Computed values

* vanadium diselenide (VSe₂) (P6̄m2), bismuth replacing selenium (site 1 of 4), substitution level 1/24: MS0 density of states within about 0.4 eV of the Fermi level 0.282 states/eV per atom, spin polarisation near the Fermi level 37.00 %, net spin moment of the cell 13.39 μB, largest spin moment on one atom 1.402 μB
* Ga3 La1 Zn1, (100) slab, ca. 9 Å thick, outermost gallium exchanged for thallium: DFT (PBEsol) mean distance to the nearest neighbour 2.697 Å, height between the outermost atoms 7.789 Å, distance from a replaced site to the nearest atom of the rest of the film 2.717 Å
* Hg5 Se1 Te4 (I4̄), gallium replacing mercury (next to 4 Te), substitution level 1/15: DFT (PBEsol) calculated gap between filled and empty levels 0.000 eV
* Cd1 Mg1 Se3 Zn1 (P6₃mc): HSE06 hybrid DFT lattice constant a 4.193 Å, lattice constant c 20.62 Å, density 4.644 g/cm³, mean distance to the nearest neighbour 2.538 Å, shortest distance between two atoms 2.471 Å